Computed values

## Ge₂Si in I4₁/amd, (101)-oriented surface, slab thickness 7.7 Å, H-passivated
r²SCAN results
electron affinity: 3.17 eV

## ordered Hg₀.₆Zn₀.₄Te in R3m, (112̄0)-oriented surface, 9.0-Å-thick slab
HSE results
electron affinity: 3.84 eV